Computed values

Task: estimate the DFT-r2SCAN result for AgInAsCl (P3m1) (-2% isotropic strain within the (0001) plane).
Answer: V/N 27.4 A^3/atom

Q: What does GW (G0W0@PBE) give for LiCoOSe (R3m)?
A: The calculated E$_{g}$^dir is 1.114 eV.

Q: What does DFT-r2SCAN give for orthorhombic palladium monosilicide (+1.6% isotropic strain within the (010) plane)?
A: The density of states N(E) averaged over approximately E$_{F}$ ± 0.2 eV is 0.252 states/eV per atom.

Task: estimate the rev-vdW-DF2 result for SnZnO$_{2}$ (P4/nmm).
Answer: V/N 15.1 A^3/atom

Q: What does DFT-PBE give for DyVPt$_{2}$ (Pnma)?
A: The a-axis length is 7.426 angstrom, the lattice constant b is 7.026 angstrom and the c lattice constant is 5.685 angstrom.

Task: estimate the DFT (LDA) result for ZnCr2Se4 (Fd-3m).
Answer: V/N 19.7 A^3/atom

Q: What does DFT (LDA) give for Co$_{4}$GePb (P$\bar{6}$m2)?
A: The magnetic moment per atom is 0.45 μ_B/atom.

Task: estimate the DFT-PBEsol result for La3AlO6 (Pm) (remark: doubtful: it relaxed to a cell whose proportions differ from the given one's by over 8%).
Answer: ΔE$_{f}$ -3.34 eV/atom

Q: What does DFT-r2SCAN give for In$_{4}$AlPAs$_{4}$ (Cm) (-3% isotropic strain within the (010) plane)?
A: The effective mass of electrons is 0.06 m_e.

Task: estimate the DFT-PBE result for WMo3 (P2/m) (+4.5% uniaxial strain along [100]).
Answer: V/N 16.2 A^3/atom

Q: What does DFT-HSE06 give for a freestanding sheet of W$_{2}$S$_{3}$Se (biaxially strained in plane by -2%) (remark: doubtful)?
A: The VBM depth below vacuum is 6.08 eV.

Task: estimate the DFT-PBEsol result for rutile vanadium(IV) oxide.
Answer: magnetic moment per atom 0.33 μ_B/atom

Q: What does SevenNet-0 (machine-learned potential) give for lead dichloride (PbCl$_{2}$) (Fm$\bar{3}$m)?
A: The longitudinal acoustic velocity (polycrystalline average) is 2.937 km s⁻¹, the shear sound speed (polycrystalline) is 1.324 km s⁻¹ and the θ$_{D}$ from elastic constants is 143.8 K.
As measured, PbCl2 (orthorhombic, Pnma) has a longitudinal speed of sound of 2.698 km/s (single crystal, 298 K, isotropic Hill average from single-crystal elastic constants, Brillouin scattering), a transverse speed of sound of 1.323 km/s (single crystal, 298 K, isotropic Hill average from single-crystal elastic constants, Brillouin scattering) and a Debye temperature of 148.7 K (298 K, from elastic constants, from Hill average velocities, Brillouin scattering elastic constants).

Task: estimate the DFT-r2SCAN result for Cs$_{3}$CoGe$_{2}$O$_{7}$ (C2/c).
Answer: magnetic moment per atom 0.31 μ_B/atom

Q: What does DFT-PBEsol give for Mg$_{3}$Zn$_{2}$S$_{5}$ (I4/mmm)?
A: The ρ is 3.606 g cm⁻³, the mean nearest-neighbor separation is 2.542 angstrom, the a-axis length is 3.619 angstrom, the c lattice constant is 25.59 angstrom and the ⟨d⟩ from the S site to its 6 NNs is 2.559 angstrom.

Q: What does r2SCAN0 give for Ba$_{2}$SnTiO$_{6}$ (Fm$\bar{3}$m)?
A: The calculated VBM–CBM gap is 5.65 eV.